{"formula": "P63/mmc Zr(10-11) on R3m GeTe(11-20)", "xc": "r2SCAN+rVV10 with HSE06 band edges", "remark": "this method failed a lab check: a barrier's change between two metals on one substrate", "barrier height Φ_Bn [eV]": 0.332}
{"formula": "AlTi4N3 (0001) on a TlErS2 (0001) substrate", "xc": "r2SCAN+rVV10 with HSE06 band edges", "remark": "this method failed a lab check: a barrier's change between two metals on one substrate; 4f levels left out", "barrier height Φ_Bn [eV]": 0.975, "barrier height Φ_Bp [eV]": 0.838}
{"formula": "W(110) on ThO2(110) (fluorite structure)", "xc": "r2SCAN+rVV10 with HSE06 band edges", "barrier height Φ_Bn [eV]": 2.15}
{"formula": "tungsten ditelluride (001) on an iron diphosphide (010) substrate", "xc": "r2SCAN+rVV10 with HSE06 band edges", "remark": "this method failed a lab check: a barrier's change between two metals on one substrate", "barrier height Φ_Bn [eV]": 0.364, "barrier height Φ_Bp [eV]": 1.25}
{"formula": "Imm2 Cu2SnTe3(101) on Pnma Ca3SiO(110)", "xc": "r2SCAN+rVV10 with HSE06 band edges", "remark": "this method failed a lab check: a barrier's change between two metals on one substrate", "barrier height Φ_Bn [eV]": 0.778, "barrier height Φ_Bp [eV]": -0.225}
{"formula": "ML hafnium disulfide/tantalum (110) interface", "xc": "r2SCAN+rVV10 with HSE06 band edges", "remark": "the sheet didn't stay whole; this method failed a lab check: a barrier's change between two contacts, against spectra", "barrier height Φ_Bn [eV]": 0.521, "barrier height Φ_Bp [eV]": 1.53}
{"formula": "ML tungsten diselenide/platinum (111) interface", "xc": "r2SCAN+rVV10 with HSE06 band edges", "remark": "this method failed a lab check: a barrier's change between two contacts, against spectra", "barrier height Φ_Bn [eV]": 1.19, "barrier height Φ_Bp [eV]": 0.560}
{"formula": "tin (100) on a zinc tin arsenide (101) substrate, lattice match 2", "xc": "r2SCAN+rVV10 with HSE06 band edges", "remark": "this method failed a lab check: a barrier's change between two metals on one substrate", "barrier height Φ_Bn [eV]": 0.535, "barrier height Φ_Bp [eV]": 0.108}
{"formula": "aluminum (100) on a lanthanum copper oxyselenide (102) substrate", "xc": "r2SCAN+rVV10 with HSE06 band edges", "remark": "this method failed a lab check: a barrier's change between two metals on one substrate", "barrier height Φ_Bn [eV]": 1.45, "barrier height Φ_Bp [eV]": 1.18}
{"formula": "aluminum (111) on a lithium niobite (0001) substrate", "xc": "r2SCAN+rVV10 with HSE06 band edges", "remark": "this method failed a lab check: a barrier's change between two metals on one substrate", "barrier height Φ_Bn [eV]": 2.19, "barrier height Φ_Bp [eV]": 0.169}
{"formula": "calcium (111) on an Al5C3N (0001) substrate", "xc": "r2SCAN+rVV10 with HSE06 band edges", "remark": "this method failed a lab check: a barrier's change between two metals on one substrate", "barrier height Φ_Bn [eV]": 0.190, "barrier height Φ_Bp [eV]": 2.11}
{"formula": "ScPt3 (110) on a calcium chromate (101) substrate", "xc": "r2SCAN+rVV10 with HSE06 band edges", "remark": "this method failed a lab check: a barrier's change between two metals on one substrate", "barrier height Φ_Bn [eV]": 0.239, "barrier height Φ_Bp [eV]": 3.32}
{"formula": "niobium diarsenide (20-1) on a cadmium telluride (110) substrate", "xc": "r2SCAN+rVV10 with HSE06 band edges", "remark": "this method failed a lab check: a barrier's change between two metals on one substrate", "barrier height Φ_Bn [eV]": 0.291, "barrier height Φ_Bp [eV]": 1.00}
{"formula": "silver (111) on a barium disilicate (100) substrate", "xc": "r2SCAN+rVV10 with HSE06 band edges", "remark": "this method failed a lab check: a barrier's change between two metals on one substrate", "barrier height Φ_Bn [eV]": 3.69, "barrier height Φ_Bp [eV]": 3.00}
{"formula": "monolayer MoSi2N4 on Ru(0001)", "xc": "r2SCAN+rVV10 with HSE06 band edges", "remark": "this method failed a lab check: a barrier's change between two contacts, against spectra", "barrier height Φ_Bn [eV]": 0.324, "barrier height Φ_Bp [eV]": 2.05}
{"formula": "gold (111) on a tellurium trioxide (01-12) substrate, lattice match 4", "xc": "r2SCAN+rVV10 with HSE06 band edges", "remark": "this method failed a lab check: a barrier's change between two metals on one substrate", "barrier height Φ_Bn [eV]": 0.889, "barrier height Φ_Bp [eV]": 2.26}
{"formula": "ML germanium selenide/titanium (10-10) interface", "xc": "r2SCAN+rVV10 with HSE06 band edges", "remark": "the sheet didn't stay whole; this method failed a lab check: a barrier's change between two contacts, against spectra", "barrier height Φ_Bn [eV]": 0.898, "barrier height Φ_Bp [eV]": 0.972}
{"formula": "P6422 TaSi2(10-10) on Pm-3m Ca3SnO(110), fit 2", "xc": "r2SCAN+rVV10 with HSE06 band edges", "remark": "this method failed a lab check: a barrier's change between two metals on one substrate", "barrier height Φ_Bn [eV]": 0.521, "barrier height Φ_Bp [eV]": -0.280}
{"formula": "hafnium digermanide/aluminum arsenide (001)", "xc": "r2SCAN with HSE06 band edges", "remark": "this method failed a lab check: a barrier's change between two contacts on one III–V crystal; this method failed a lab check: a barrier's change between two nitrides or other such compounds on Si or Ge", "barrier height Φ_Bn [eV]": 0.941, "barrier height Φ_Bp [eV]": 1.05}
{"formula": "a-Ti0.7Nb0.3O2.15/gallium nitride interface", "xc": "r2SCAN with hybrid band edges", "remark": "a learned potential made the glass; this method failed a lab check: barrier for electrons", "ΔE_c (insulator relative to the semiconductor) [eV]": 0.752}
{"formula": "tin (100) on a SrNiF6 (11-20) substrate", "xc": "r2SCAN+rVV10 with HSE06 band edges", "remark": "this method failed a lab check: a barrier's change between two metals on one substrate", "barrier height Φ_Bn [eV]": 0.523, "barrier height Φ_Bp [eV]": 3.31}
{"formula": "copper (111) on an indium arsenide (110) substrate, lattice match 2", "xc": "r2SCAN+rVV10 with HSE06 band edges", "remark": "this method failed a lab check: a barrier's change between two metals on one substrate", "barrier height Φ_Bn [eV]": -0.377, "barrier height Φ_Bp [eV]": 0.667, "observed": "Cu on InAs: Schottky barrier for holes = 0.38 eV ((110) face, 80 K, p-type, atomically clean or etched surface)"}
{"formula": "Fd-3m LaRu2(110) on Pnma Bi2S3(100)", "xc": "r2SCAN+rVV10 with HSE06 band edges", "remark": "this method failed a lab check: a barrier's change between two metals on one substrate", "barrier height Φ_Bn [eV]": 0.0281, "barrier height Φ_Bp [eV]": 1.60}
{"formula": "thulium (10-10) on a barium molybdate (101) substrate", "xc": "r2SCAN+rVV10 with HSE06 band edges", "remark": "this method failed a lab check: a barrier's change between two metals on one substrate; 4f levels left out", "barrier height Φ_Bn [eV]": 0.619, "barrier height Φ_Bp [eV]": 4.91}
{"formula": "aluminum (110) on a SrAu2O4 (110) substrate", "xc": "r2SCAN+rVV10 with HSE06 band edges", "remark": "this method failed a lab check: a barrier's change between two metals on one substrate", "barrier height Φ_Bn [eV]": 1.16, "barrier height Φ_Bp [eV]": 1.96}
{"formula": "gold (110) on a strontium pyrotantalate (010) substrate", "xc": "r2SCAN+rVV10 with HSE06 band edges", "remark": "this method failed a lab check: a barrier's change between two metals on one substrate", "barrier height Φ_Bn [eV]": 1.26, "barrier height Φ_Bp [eV]": 3.09}
{"formula": "Fm-3m Pt(110) on P63/m Si3N4(10-10), fit 2", "xc": "r2SCAN+rVV10 with HSE06 band edges", "remark": "this method failed a lab check: a barrier's change between two metals on one substrate", "barrier height Φ_Bn [eV]": 4.40, "barrier height Φ_Bp [eV]": 1.39}
{"formula": "Ru2Si/germanium (111)", "xc": "r2SCAN with HSE06 band edges", "barrier height Φ_Bn [eV]": 0.776, "barrier height Φ_Bp [eV]": -0.123}
{"formula": "rock-salt niobium nitride (100) on a calcium pyrovanadate (100) substrate", "xc": "r2SCAN+rVV10 with HSE06 band edges", "remark": "this method failed a lab check: a barrier's change between two metals on one substrate", "barrier height Φ_Bn [eV]": 0.617, "barrier height Φ_Bp [eV]": 3.89}
{"formula": "platinum (100) on an YCuO2 (11-22) substrate", "xc": "r2SCAN+rVV10 with HSE06 band edges", "remark": "this method failed a lab check: a barrier's change between two metals on one substrate", "barrier height Φ_Bn [eV]": 2.88, "barrier height Φ_Bp [eV]": 1.05}
{"formula": "NdGa2 (0001) on a silica (101) (I-42d) substrate, lattice match 3", "xc": "r2SCAN+rVV10 with HSE06 band edges", "remark": "this method failed a lab check: a barrier's change between two metals on one substrate; 4f levels left out", "barrier height Φ_Bn [eV]": 1.81, "barrier height Φ_Bp [eV]": 6.02}
{"formula": "YSi on InP(001)", "xc": "r2SCAN with HSE06 band edges", "remark": "this method failed a lab check: a barrier's change between two contacts on one III–V crystal; this method failed a lab check: a barrier's change between two nitrides or other such compounds on Si or Ge", "barrier height Φ_Bn [eV]": 0.168, "barrier height Φ_Bp [eV]": 1.17}